Computed values

When the (111) surface of K2MoCl6 (Fm-3m) (5.6 Å film) is calculated with revPBE (remark: doubtful: it includes the strain energy of another functional's geometry), the surface formation energy is 0.02 J/m².
When ordered In0.75Ga0.25P(010) surface (Cm) (4.1 Å film) is calculated with DFT-r2SCAN, the surface formation energy is 0.55 J/m².
When Al4CuRu(100) surface (I422) (12.0 Å film) is calculated with PET-OMAD-S (machine-learned potential), the surface formation energy is 1.82 J/m².
We ran DFT-PBEsol on the (100) surface of Mo2CoS4 (C2/m) (11.3 Å film) (remark: doubtful: it includes the strain energy of another functional's geometry) and found that its surface formation energy is 2.60 J/m².
We ran PET-MAD-S 1.6 (machine-learned potential) on SnCdPbTe3(11-20) surface (P3m1) (6.6 Å film) (remark: doubtful: the cell's symmetry or starting geometry may have kept it from a lower structure) and found that its surface formation energy is 0.36 J/m².
When the (110) surface of NbTe4 (P4/mcc) (18.4 Å film) is calculated with DFT-PBEsol, the surface formation energy is 0.28 J/m².
We ran DFT-PBE on the (110) surface of In2PAs (I-42d) (8.6 Å film) and found that its surface formation energy is 0.51 J/m².
We ran DFT-PBEsol on AgZr2(001) surface (I4/mmm) (17.9 Å film) and found that its surface formation energy is 2.44 J/m².
When AlSc2(11-20) surface (P6_3/mmc) (12.2 Å film) is calculated with DFT-PBE, the surface formation energy is 1.27 J/m².
When cubic Ag2O(111) surface (Pn-3m) (11.1 Å film) is calculated with SevenNet-l3i5 (machine-learned potential), the surface formation energy is 0.43 J/m².
We ran DFT-PBEsol on the (100) surface of ZrVP (Pnma) (9.8 Å film) and found that its surface formation energy is 2.60 J/m².
When SnTiSe(11-20) surface (P3m1) (8.4 Å film) is calculated with MACE-MPA-0 (machine-learned potential), the surface formation energy is 0.53 J/m².
When the (10-10) surface of wurtzite CdTe (P63mc) (16.2 Å film) is calculated with SevenNet-l3i5 (machine-learned potential), the surface formation energy is 0.17 J/m².
When Ga2CaP2(11-20) surface (P6_3/mmc) (7.7 Å film) is calculated with PBE+D3 (remark: doubtful: it includes the strain energy of another functional's geometry), the surface formation energy is 1.05 J/m².
We ran DFT-r2SCAN on TaLaO4(010) surface (P2/c) (5.7 Å film) and found that its surface formation energy is 0.66 J/m².
We ran PBE+D3(BJ) on RbGeCl3(100) surface (P2_1/m) (21.9 Å film) (remark: doubtful: it includes the strain energy of another functional's geometry) and found that its surface formation energy is 0.23 J/m².
We ran DFT (LDA) on PtTiSiGe(100) surface (Pmn2_1) (3.7 Å film) (remark: doubtful: it includes the strain energy of another functional's geometry) and found that its surface formation energy is 1.54 J/m².
We ran PET-OMat-S (machine-learned potential) on SnLiSb(100) surface (Cmc2_1) (8.5 Å film) and found that its surface formation energy is 0.26 J/m².
When NiAs-type TiAs(11-20) surface (3.6 Å film) is calculated with DFT-PBEsol, the surface formation energy is 1.11 J/m².
When Cu2Ni(010) surface (Immm) (9.0 Å film) is calculated with MEAM (force field), the surface formation energy is 1.51 J/m².
When NiCoSi4(100) surface (Pmmn) (5.7 Å film) is calculated with DFT-PBE, the surface formation energy is 1.57 J/m².
We ran DFT-r2SCAN on ordered In0.5Al0.5P(11-20) surface (R3m) (4.0 Å film) and found that its surface formation energy is 0.66 J/m².
As measured, ZrO2 (monoclinic, P21/c) has a mean surface energy of 3.4 J/m² (surface enthalpy, anhydrous surface, averaged over facets, calorimetry on nanoparticles). We ran DFT-PBEsol on ferroelectric orthorhombic ZrO2(010) surface (10.1 Å film) and found that its surface formation energy is 1.78 J/m².
When Ti (P63/mmc) is measured, the mean surface energy is 1.7 J/m². When alpha-Ti(0001) surface (P6_3/mmc) (11.5 Å film) is calculated with CHGNet 0.3.0 (machine-learned potential), the surface formation energy is 0.62 J/m².
When ordered AlP0.5As0.5(100) surface (P-4m2) (17.9 Å film) is calculated with DFT (LDA) (remark: doubtful: it includes the strain energy of another functional's geometry), the surface formation energy is 1.00 J/m².
We ran MACE-MPA-0 (machine-learned potential) on the (001) surface of wolframite-type ScTaO4 (P2/c) (10.1 Å film) and found that its surface formation energy is 1.24 J/m².
Measurements on SiO2 (amorphous) find a mean surface energy of 0.26 J/m² (296 K, total surface energy (enthalpy), heat of solution). We ran LAK on the (100) surface of stishovite (SiO2) (P42/mnm) (14.7 Å film) (remark: doubtful: it includes the strain energy of another functional's geometry) and found that its surface formation energy is 1.28 J/m².
We ran SevenNet-0 (machine-learned potential) on the (001) surface of CoB (Pnma) (3.9 Å film) and found that its surface formation energy is 2.63 J/m².
When rock-salt TiN(110) surface (7.4 Å film) is calculated with DFT-PBEsol, the surface formation energy is 3.06 J/m².
We ran PET-OMat-S (machine-learned potential) on L12 Zn3Nb(111) surface (Pm-3m) (4.5 Å film) and found that its surface formation energy is 1.43 J/m².
We ran PET-MAD-S 1.6 (machine-learned potential) on the (010) surface of Cd2HgS2Se (Cm) (4.1 Å film) and found that its surface formation energy is 0.30 J/m².
Measurements on Pd (fcc, Fm-3m) find a mean surface energy of 2.1 J/m². When the (0001) surface of hcp Pd (P63/mmc) (6.8 Å film) is calculated with PW91, the surface formation energy is 1.37 J/m².